When a Mn(Ni) center in intermetallic NiAl in Pm-3m is calculated with r2SCAN meta-GGA (remark: not checked against measurements), the defect formation energy of dissolved Mn, chemical potentials fixed by bulk Mn and bulk Ni is 1.20 eV.

We ran r2SCAN+rVV10 on one NO molecule in amorphous-phase SiO2 (at one cell's lowest site, centred 2.96 Å from the nearest atom of the undisturbed glass, closest contact N to O 2.77 Å) (remark: not checked against measurements; a learned potential made the glass; the search can miss sites where the gas takes an electron or reacts) and found that its ΔE_sol (free gas → dissolved state, negative if exothermic) is -0.35 eV and its zero-point correction to the dissolution energy is 0.03 eV.